Calculated properties

When orthorhombic ordered MgS0.2Se0.8 in #71 is calculated with HSE06 (remark: doubtful), the conduction-band effective mass is 0.29 m₀.

When monoclinic HfRe2S3Se2Te in #8 (-1.6% (001) biaxial strain) is calculated with rev-vdW-DF2 (remark: doubtful), the conduction-band effective mass is 1.24 m₀.

We ran r²SCAN on orthorhombic ordered Ba0.5Sr0.5ZrO3 in #44 (+1% [100] uniaxial strain) and found that its conduction-band effective mass is 0.68 m₀.

When monoclinic C8H7NO2 in #4 is calculated with HISS, the conduction-band effective mass is 3.47 m₀.

When orthorhombic Nb2Se5 in #59 is calculated with HSE06+D3(BJ), the conduction-band effective mass is 0.37 m₀.

When Sr6AsP2At3 in C2/m is calculated with SCAN (remark: doubtful), the conduction-band effective mass is 0.45 m₀.

We ran r2SCAN+rVV10 on monoclinic C5FeO5 in #15 and found that its conduction-band effective mass is 3.72 m₀.

We ran r²SCAN on Li2InAlS2TeSe in P1 and found that its conduction-band effective mass is 0.37 m₀.